Simulation summary

Within r²SCAN, ordered Sr₀.₅Ca₀.₅O₂ (C2/m, #12) is found to have an atomic volume of 13.7 Å³ per atom.
Within r2SCAN+rVV10, Ge₃S₂Se₃Te (P3m1, #156) is found to have an atomic volume of 22.5 Å³ per atom.
Al4NP3 (Amm2) (+0.75% biaxial strain in the (001) plane) was studied in GGA-PBEsol, where its atomic volume equals 17.6 Å³ per atom.
SnIr₂Sr₂Si (P4mm, #99) was studied in r²SCAN, where its atomic volume equals 24.0 Å³ per atom.